r2SCAN+U run on monoclinic MgFeSi2O6 (C2/c) finished: mean atomic volume = 11.1 Å³/atom
r²SCAN run on orthorhombic Sc4CBiSb (Cmcm) finished: mean atomic volume = 21.4 Å³/atom
r2SCAN+U run on K3Ba2WO6 (P-1) finished: mean atomic volume = 17.9 Å³/atom
r²SCAN run on rhombohedral MgAuZnGa (R3m) finished: mean atomic volume = 18.1 Å³/atom
r2SCAN+U run on monoclinic CaNi2(PO4)2 (C2/c) finished: mean atomic volume = 11.8 Å³/atom
r2SCAN+rVV10 run on Cs6O2BrCl (R3) finished: mean atomic volume = 35.9 Å³/atom
r²SCAN run on tetragonal YMnNiC2 (I-4m2) finished: mean atomic volume = 11.3 Å³/atom
r²SCAN run on trigonal ZrNiCuAl (P-3m1) finished: mean atomic volume = 14.9 Å³/atom